* Hf2 S2 Se4 Zr1 in C2/m, No. 12, sheet, 2 monolayers: rVV10 ionization energy 5.87 eV
* Cd4 Mn1 S4 Se1 in I$\bar{4}$, No. 82, (100) face, 4.6 Å thick: r²SCAN ionization energy 5.83 eV